AM05 gives lithium monosilicide (LiSi) [Fd-3m] a density of states within about 0.2 eV of the Fermi level of 0.425 states/eV per atom.